Computed values

Compound, Symmetry, Case, Method, Remark, Result
RbO, "Immm, no. 71", -, LDA, -, mean electron effective mass 0.63 electron masses
ZnRbSb, "P-6m2, no. 187", -, HSE06, -, calculated band gap 1.03 eV
SiO2, "C2, no. 5", +0.75% uniaxial strain along [100], Tersoff (force field), -, "energy relative to the unstrained cell 0.242 meV/atom; uniaxial stress, positive in tension 0.567 GPa"
Mo5Nb, "Cmmm, no. 65", -, r²SCAN, -, "density of states within about 0.2 eV of the Fermi level 0.494 states/eV per atom; Drude plasma energy (mean over directions) 7.496 eV; resistivity times mean free path, ρλ (mean over directions) 7.696 10⁻¹⁶ Ω m²"
RhMo7, "P4/mmm, no. 123", -, HSE06, doubtful: it includes the strain energy of another functional's geometry, formation energy 0.10 eV per atom
FeZn2H6, "Fm-3m, no. 225", -, PBEsol, -, density 5.447 g/cm³; mean distance to the nearest neighbour 1.682 Å; lattice constant a 6.170 Å; mean distance from the Zn site to its 12 nearest neighbours 2.182 Å
Cd2Si2PSbAs2, "C2, no. 5", +1% uniaxial strain along [010], PBEsol, -, volume 24.4 Å³ per atom
Cs2PdH4, P42/mnm, "+3.6% uniaxial strain along [001], other dimensions held", PBEsol, -, "energy relative to the unstrained cell 1.638 meV/atom; uniaxial stress, positive in tension 0.616 GPa"
Cu4MgP2, "P42/mnm, no. 136", -2.4% biaxial strain in the (001) plane, LDA, -, calculated band gap 0.00 eV
GaNi2Hf3, "P4/mmm, no. 123", -, PET-OMat-S (machine-learned potential), -, formation energy -0.40 eV per atom
Ti5Rh4Al, P4/mmm, -, vdW-DF, doubtful: it includes the strain energy of another functional's geometry, formation energy -0.65 eV per atom
CdAgAsS4, "I-4, no. 82", -, mBJ, -, mean electron effective mass 0.39 electron masses
Li2CdSnSeSTe2, Cm, -, PET-MAD-S 1.6 (machine-learned potential), -, formation energy -0.82 eV per atom
AlCuNiTa, "F-43m, no. 216", on the lattice of TaIrCuAl, r²SCAN, -, mean distance to the nearest neighbour 2.666 Å; mean distance from the Ni site to its 8 nearest neighbours 2.666 Å
Sr3CaS4, "Cmmm, no. 65", -, PBEsol, -, volume 25.5 Å³ per atom
InHCl2, "R-3m, no. 166", -, PET-MAD-S 1.6 (machine-learned potential), -, formation energy -0.70 eV per atom
VCu4, C2/m, -, PBEsol, not the ground state, density 8.605 g/cm³; mean distance to the nearest neighbour 2.533 Å; lattice constant a 7.999 Å; lattice constant b 3.663 Å; lattice constant c 5.656 Å; β of the conventional cell 134.7 °
Ta3Tl, P4/mmm, at 4.5 GPa, r²SCAN, -, lattice constant a 3.425 Å; lattice constant c 6.298 Å; density 16.80 g/cm³; mean distance to the nearest neighbour 2.858 Å; shortest distance from Tl to its first shell of neighbours 2.956 Å; longest distance from Tl to its first shell of neighbours 3.425 Å
BiSb3S4Te2, Cm, -, rVV10, -, bulk modulus 36 GPa
Ta4CP2N, "P-3m1, no. 164", -, r²SCAN, -, volume 13.4 Å³ per atom
InAgAu4, "C2/m, no. 12", +1.6% uniaxial strain along [001], r²SCAN, without LO-TO splitting, highest zone-center phonon frequency 145 cm⁻¹
AlTl2AgF6, "Fm-3m, no. 225", -, HSE06, -, volume 15.9 Å³ per atom
Bi2Mg2S4BrCl, "Cm, no. 8", -, r2SCAN+D4, -, hole mass (harmonic mean over directions) 1.199 m_e
Pb2SeTe, "Pmm2, no. 25", -, PET-OMat-S (machine-learned potential), -, volume 33.3 Å³ per atom
La5Si2O12, "C2/m, no. 12", -, HSEsol, -, calculated band gap 0.00 eV
TiP2O6F2, "P-3m1, no. 164", -1.5% biaxial strain in the (0001) plane, rVV10, -, lowest optical phonon at the zone centre (negative if imaginary) -102.9 cm⁻¹
PdK2Se2, "Immm, no. 71", -, r²SCAN, -, density 4.197 g/cm³; mean distance to the nearest neighbour 2.845 Å; lattice constant a 3.770 Å; lattice constant b 7.428 Å; lattice constant c 9.680 Å; mean distance from the K site to its 17 nearest neighbours 3.772 Å
Zn3Be2S3Se2, "R3m, no. 160", -, PBEsol, -, mean electron effective mass 0.20 electron masses
BaSr2CaTe4, Cmmm, -, PBEsol, -, calculated band gap 1.40 eV
Hg3S2Se, "Imm2, no. 44", -, LDA, -, formation energy -0.25 eV per atom
SnCaSc2O6, "R3, no. 146", -, PBEsol, -, elastic Debye temperature 561.9 K
IrMo7, "Pm-3, no. 200", -, r²SCAN, -, density 11.52 g/cm³; mean distance to the nearest neighbour 2.567 Å; lattice constant a 4.993 Å; mean distance from the Mo site to its first shell of neighbours 2.888 Å